Calculations on monoclinic GeSi2N4 (space group No. 9) with GFN1-xTB (tight binding) yield an electron effective mass of 0.70 m_0. Calculations on rhombohedral Sn2ZnCdO6 (space group No. 146) with PBE yield a Hill-averaged shear modulus GH of 37.53 GPa, a polycrystalline Young's modulus (Hill) of 102.6 GPa, a second-order elastic constant C11 of 247.7 GPa, a second-order elastic constant C12 of 122.8 GPa and a second-order elastic constant C13 of 74.28 GPa. Calculations on tetragonal FeTiSr2O6 (space group No. 123) (in the Sr2RuFeO6 lattice) with PBEsol yield an average nearest-neighbor distance ⟨dNN⟩ of 2.066 Å and a Ti-site bond length averaged over the 6 nearest neighbours of 1.944 Å. Calculations on rhombohedral HgBaF4 (space group No. 166) with PBEsol yield a frequency of the lowest Γ-point optical mode (negative values denote imaginary frequencies) of 46.05 1/cm. With PBEsol, we obtain for LaCuOSe (space group P4/nmm) (-1% biaxial strain in the (110) plane) a calculated Eg of 1.47 eV. When unstrained LaCuOSe (P4/nmm) is measured, the band gap is 2.8 eV (direct). With PBE, we obtain for CdHgSSe (space group Pmm2) (+1.2% biaxial strain in the (001) plane) an atomic volume of 28.6 Å³ per atom. Calculations on In4GaAlN6 (space group P3m1) (-1% uniaxial strain along [11-20]) with GFN1-xTB (tight binding) yield a total energy per atom referenced to zero strain of 0.445 meV per atom and a longitudinal stress in uniaxial tension (+) or compression (−) of -0.924 GPa. Calculations on tetragonal Al2LuLaO6 (space group No. 121) (uniaxially strained by +1% along [110]) with PBE yield a ⟨ε⊥⟩ of -0.257 %. With PBEsol, we obtain for SnSi2O6 (space group C2/c) (remark: doubtful) a directionally averaged hole effective mass (harmonic mean) of 3.581 m_0. Calculations on a free-standing 2D crystal of BiSb3Se2Te4 (uniaxial strain of -0.8% in the sheet plane, transverse to the shortest primitive vector) with PBE yield a total energy per atom referenced to zero strain of 0.374 meV per atom and a uniaxial stress (tension positive) of -0.484 N/m. With WC, we obtain for Ruddlesden-Popper Sr2ZrO4 (space group I4/mmm) (-2.4% uniaxial strain along [001], other dimensions held) a directionally averaged hole effective mass (harmonic mean) of 1.458 m_0, a total energy per atom referenced to zero strain of 7.090 meV per atom and a longitudinal stress in uniaxial tension (+) or compression (−) of -6.369 GPa. Calculations on monoclinic TiZrHf2N4 (space group No. 10) (-1% (001) biaxial strain) with PBEsol yield an atomic volume of 10.9 Å³ per atom.